Calculated properties

compound	space group	case	theory	lattice thermal conductivity within one 100 nm grain (a) [W/(m K)]	lattice thermal conductivity within one 100 nm grain (b) [W/(m K)]	lattice thermal conductivity within one 100 nm grain (c) [W/(m K)]
MgNiCoF$_{6}$	P$\bar{3}$1c	at 300 K	r²SCAN+U	6.0	6.0	5.4
AsPO$_{5}$	P2$_{1}$2$_{1}$2$_{1}$	at 600 K	r2SCAN meta-GGA	5.7	2.2	2.8
Y2SiO4S	Pbcm	at 300 K	r2SCAN meta-GGA	2.4	4.2	2.6
indium(III) arsenate	Pnma	at 300 K	r2SCAN meta-GGA	3.2	3.6	2.9
Zn$_{2}$ZrF$_{8}$	C2/m	at 300 K	r2SCAN meta-GGA	1.8	2.5	1.9
LaBS$_{3}$	P2$_{1}$/m	at 300 K	r2SCAN meta-GGA	0.79	1.3	0.56
La$_{2}$ZnFeO$_{6}$	R$\bar{3}$	at 300 K	r²SCAN+U	1.7	1.7	1.9
ZnNi$_{9}$O$_{10}$	P$\bar{1}$	at 300 K	r²SCAN+U	12	11	11
nickel(II) chromate	Cmcm	at 300 K	r²SCAN+U	9.5	6.6	7.6
MnZr2TaO8	C2/m	at 600 K	r²SCAN+U	3.0	3.1	3.5
indium β-alumina (InAl$_{11}$O$_{17}$)	-	at 600 K	r2SCAN meta-GGA	4.3	4.3	2.0
CdZnS$_{2}$	P$\bar{4}$m2	at 300 K	r2SCAN meta-GGA	6.8	6.8	4.9
Y$_{2}$CuAuO$_{4}$	P$\bar{6}$m2	at 600 K	r2SCAN meta-GGA	3.5	3.5	3.1
cobalt(II) orthoborate	Pnnm	at 300 K	r²SCAN+U	5.0	4.8	4.2
SrCaLaBiO$_{6}$	Pc	at 300 K	r2SCAN meta-GGA	1.8	1.7	1.7
LiBeSb	P6$_{3}$mc	at 600 K	r2SCAN meta-GGA	3.0	3.0	3.2
potassium chromium disulfide	R$\bar{3}$m	at 300 K	r2SCAN meta-GGA	9.0	9.0	3.6
CsHoSiS4	P212121	at 600 K	r²SCAN+rVV10	0.55	0.77	0.28
RbSnIO$_{6}$	P6$_{3}$22	at 600 K	r2SCAN meta-GGA	2.6	2.6	0.56
TlPTeO$_{5}$	P$\bar{1}$	at 300 K	r2SCAN meta-GGA	1.5	0.63	0.71
FeVF6	R-3	at 600 K	r²SCAN+U	3.1	3.1	4.1
Zr3Pd4Bi4	I-42m	at 600 K	r2SCAN meta-GGA	1.8	1.8	1.6
Bi$_{2}$TiO$_{5}$	Cmc2$_{1}$	at 300 K	r2SCAN meta-GGA	1.0	1.1	1.4
CuAuIn2Te4	I-42m	at 300 K	r²SCAN+rVV10	0.75	0.75	0.57
Ca$_{3}$Al$_{2}$(SeO$_{3}$)$_{6}$	R$\bar{3}$c	at 300 K	r2SCAN meta-GGA	2.4	2.4	1.8
InSnMoO6	P42nm	at 300 K	r²SCAN+U	9.3	9.3	9.6
CdZnO$_{2}$	Pmn2$_{1}$	at 300 K	r2SCAN meta-GGA	8.8	5.7	5.5
SrCuCrS3	Cmcm	at 600 K	r2SCAN meta-GGA	2.4	1.1	1.2
KNaMg$_{2}$Si$_{4}$O$_{10}$F$_{2}$	C2/m	at 600 K	r2SCAN meta-GGA	5.5	5.7	0.86
Ca$_{2}$GaSbO$_{6}$	P2$_{1}$/c	at 300 K	r2SCAN meta-GGA	4.8	4.5	5.1
Cu$_{4}$ZnFeGe$_{2}$S$_{8}$	Amm2	at 600 K	r2SCAN meta-GGA	2.4	2.4	2.1
SrPS4	P-1	at 300 K	r²SCAN+rVV10	0.69	0.71	0.97